Calculated properties

crystal  space group  case  theory  result
AlNbCN  P3m1  (11-20) slab, 8.1 Å thin film  DFT (PBEsol)  computed band-gap energy 0.00 eV
ScHfPd$_4$Ga$_2$  P-6m2  -  DFT (PBEsol)  mean density of states in a window of roughly ±0.4 eV centred on E$_F$ 0.536 states/eV per atom